Calculated properties

| formula | space group | theory | calculated band gap [eV] |
|---|---|---|---|
| Ag6CaMg3Sc2 | I4mm | r2SCAN | 0.00 |